Simulation summary

InGaZnO4 (amorphous), In atom (bonded to 5 O and 1 H; to 6 O without the defect; 1.92 Å from the defect) at an O vacancy holding one H (charge +1; as H on metal; the missing O was bonded to 1 In, 1 Ga and 2 Zn; nearest metals Zn at 2.1 Å, Ga at 2.1 Å, In at 2.1 Å, Zn at 2.3 Å and Zn at 3.3 Å) by HSE06 on r2SCAN geometries (remark: such values missed their lab check, which had only other elements; a learned potential made the glass; the sign means little, as η is near 1) => quadrupole coupling C_Q of ¹¹⁵In -131 MHz